Calculated properties

rutile SnO$_2$ (space group P4$_2$/mnm), Bi atom occupying a Sn lattice site, charge 0, spin 1/2, about D2h symmetry, nucleus: Sn with 6 O at 2.04 to 2.07 Å, 3.76 Å from the atom with the most spin, mean of 4 alike by PBEsol on HSE06 geometries (remark: the isotropic part lacks core polarization) → isotropic ¹¹⁹Sn hyperfine coupling constant A$_{iso}$ -237 MHz, anisotropic ¹¹⁹Sn hyperfine coupling constant b (A∥ = a + 2b) -2.36 MHz